Computed values

| Formula | Symmetry | Method | Theoretical bandgap energy [eV] |
|---|---|---|---|
| Sr2CrN3 | P-1 | PBE | 0.7 |
| YbSiH6 | C2/c | PBE | 0.0 |
| AgF<sub>7</sub>Lu<sub>2</sub> | C2/m | HSE06 | 5.4 |
| H<sub>2</sub>IS<sub>2</sub>Y | P2<sub>1</sub>/m | HSE06 | 3.1 |